Calculated properties

We ran HISS on InTeS (#63) (at 3 gigapascals) (remark: without LO-TO splitting) and found that its highest optical phonon frequency at Γ is 271 cm⁻¹.

When GaAlB3N5 (R3m) is calculated with hybrid DFT (HSE06) (remark: without LO-TO splitting), the highest optical phonon frequency at Γ is 1258 cm⁻¹.

When α-tungsten(VI) oxide (#130) (-3% [110] uniaxial strain) is calculated with PET-OMAD-S (machine-learned potential) (remark: without LO-TO splitting), the highest optical phonon frequency at Γ is 1057 cm⁻¹.

When Ti₄AlSn (#12) is calculated with PET-OMAD-S (machine-learned potential) (remark: without LO-TO splitting), the highest optical phonon frequency at Γ is 299 cm⁻¹.

We ran DFT (r2SCAN) on A15 V3Ga (Pm-3n) (remark: without LO-TO splitting) and found that its highest optical phonon frequency at Γ is 266 cm⁻¹.

We ran SevenNet-0+D3(BJ) (machine-learned potential) on SrCaI₄ (#10) (-2% (100) biaxial strain) (remark: without LO-TO splitting) and found that its highest optical phonon frequency at Γ is 161 cm⁻¹.

When manganese disilicide (#123) is calculated with SevenNet-l3i5 (machine-learned potential) (remark: without LO-TO splitting), the highest optical phonon frequency at Γ is 501 cm⁻¹.

We ran DFT (PBEsol) on RbK₄CuO₂Te (#123) (at the lattice parameters of RbK₄CuO₂Se) (remark: without LO-TO splitting) and found that its highest optical phonon frequency at Γ is 646 cm⁻¹.

We ran MACE-MPA-0 (machine-learned potential) on PdCu2In (P4/mmm) (remark: without LO-TO splitting) and found that its highest optical phonon frequency at Γ is 190 cm⁻¹.

We ran DFT (PBEsol) on ilmenite-type LiAsO3 (R-3) (remark: without LO-TO splitting) and found that its highest optical phonon frequency at Γ is 714 cm⁻¹.

When TiW₂CN₂ (#38) is calculated with PET-OMAD-S (machine-learned potential) (remark: without LO-TO splitting), the highest optical phonon frequency at Γ is 666 cm⁻¹.

When W3MoSe8 (P-6m2) (+2.4% biaxial strain in the (0001) plane) is calculated with GFN1-xTB (tight binding) (remark: doubtful: it relaxed to a cell whose proportions differ from the given one's by over 8%; without LO-TO splitting), the highest optical phonon frequency at Γ is 299 cm⁻¹.

When alpha-cadmium sulphate (#31) is calculated with DFT (PBEsol) (remark: without LO-TO splitting), the highest optical phonon frequency at Γ is 1090 cm⁻¹.

We ran r2SCAN+rVV10 on Sn₃PtS₆Se₂ (#156) (remark: without LO-TO splitting) and found that its highest optical phonon frequency at Γ is 359 cm⁻¹.

When In₃AlSbAs₃ (#160) is calculated with PET-OMat-S (machine-learned potential) (remark: without LO-TO splitting), the highest optical phonon frequency at Γ is 341 cm⁻¹.

When YC (R-3m) (on the lattice of YB) is calculated with DFT (r2SCAN) (remark: without LO-TO splitting), the highest optical phonon frequency at Γ is 472 cm⁻¹.